Within r²SCAN ΔSCF on r²SCAN+rVV10 geometries, a surface Hf atom (bonded to 6 O, and to O of the adsorbate; 1.1 Å below the adsorbate-free surface's top heavy atom) beside intact adsorbed H2O on HfO2(001) (monoclinic, clean surface) (areal coverage of 0.95 per square nanometer) (remark: its lab check passed, but had no case like this; the surface is metastable, as it has a lower form; its calibration, in a metal, may not carry over; at best metastable, as a reacted form is lower; less sure for a transition metal in a compound) is found to have a Hf 4f7/2 binding energy (referenced to the vacuum level of the adsorbate-free surface, calibrated to one measured line) of 22.26 eV.